{"formula": "tetragonal yttrium orthoniobate", "sg": "P-4m2", "xc": "HSEsol", "computed VBM–CBM gap [eV]": 3.0, "measured": "YNbO4 (C2/c): optical gap 4.3 eV (luminescence excitation spectrum)"}
{"formula": "trigonal Al2GaP2Sb", "sg": "P3m1", "case": "on the lattice of GaAl2P2As", "xc": "PBEsol+D3(BJ)", "computed VBM–CBM gap [eV]": 0.0}
{"formula": "hexagonal boron nitride", "case": "+1.5% uniaxial strain along [1-100]", "xc": "PW91", "computed VBM–CBM gap [eV]": 3.5, "measured": "unstrained BN (hexagonal, P63/mmc): band gap 5.97 eV (single crystal)"}
{"formula": "tetragonal rubidium calcium indium phosphide (RbCaInP2)", "sg": "P-4m2", "xc": "PBE0@PBE", "computed VBM–CBM gap [eV]": 2.2}
{"formula": "trigonal platinum cobalt silicide (PtCoSi)", "sg": "P3m1", "xc": "vdW-DF2", "computed VBM–CBM gap [eV]": 0.0}
{"formula": "orthorhombic hafnium tin selenide (HfSnSe4)", "sg": "Cmmm", "xc": "HSE06 hybrid DFT", "computed VBM–CBM gap [eV]": 0.0}
{"formula": "WAsBr", "sg": "P-6m2", "case": "at 4 GPa", "xc": "rev-vdW-DF2", "computed VBM–CBM gap [eV]": 0.0}
{"formula": "MgPb2Zn3Se6", "sg": "P31m", "case": "on the lattice of MgCd2Zn3Se6", "xc": "DFT (PBE)", "computed VBM–CBM gap [eV]": 0.0}
{"formula": "trigonal gallium aluminum antimonide (GaAlSb2)", "sg": "P3m1", "case": "+1.5% uniaxial strain along [11-20], other dimensions held", "xc": "PBE0@PBE", "computed VBM–CBM gap [eV]": 1.4}
{"formula": "D022 Pd3Nb", "sg": "I4/mmm", "case": "+1.6% biaxial strain in the (100) plane", "xc": "SCAN", "computed VBM–CBM gap [eV]": 0.0}
{"formula": "trigonal Al3As2Sb", "sg": "P3m1", "case": "on the lattice of Ga3As2Sb", "xc": "PBE0", "computed VBM–CBM gap [eV]": 2.0}
{"formula": "rocksalt stannous selenide", "case": "+2.4% biaxial strain in the (110) plane", "xc": "rSCAN", "computed VBM–CBM gap [eV]": 0.0, "measured": "unstrained SnSe (Pnma): band gap 0.9 eV (approximate)"}